According to DD-RSH-CAM with spin-orbit coupling, Ag2MgI4 (I-42m) has a computed excess of the least direct gap over the band gap by DD-RSH-CAM of 0.00 eV.